First-principles data

Compound	Space group	System	Method	Remark	Result
shandite-type Ni3Pb2Se2	R-3m, rhombohedral	-	DFT-PBEsol	-	calculated band gap 0.00 eV
sodium magnesium antimonide NaMgSb	P4/nmm, tetragonal	-	DFT-PBE	-	formation energy -0.50 eV per atom
indium gallium arsenide In3Ga5As8	Pm, monoclinic	-	PET-OMat-S (machine-learned potential)	-	volume 25.9 Å³ per atom
magnesium cadmium lead oxide Mg2CdPbO4	P4mm, tetragonal	-	rev-vdW-DF2	-	calculated smallest direct gap 1.017 eV
zinc tin oxide ZnSnO2	Pmm2, orthorhombic	-	PBE+D3(BJ)	doubtful	hole mass (harmonic mean over directions) 1.494 m_e
Ru2Pt2GeSi3	Pm	-	PET-OMat-S (machine-learned potential)	without LO-TO splitting	highest zone-center phonon frequency 421 cm⁻¹
intermetallic AuCo3Sn4	C2/m, monoclinic	-	DFT-PBE	-	volume 18.9 Å³ per atom
quartz (SiO2)	P3_221, trigonal	(0001) in-plane biaxial strain of +0.8%	DFT (LDA)	-	energy relative to the unstrained cell 0.260 meV/atom; mean in-plane stress, positive in tension 0.679 GPa